La₂Pd₂In (P4/mbm, tetragonal) was studied in r2SCAN+rVV10, where its formation energy equals -0.89 eV per atom.
Ca₆GaN₅ (P6₃/mcm, hexagonal) was studied in r²SCAN, where its formation energy equals -0.97 eV per atom.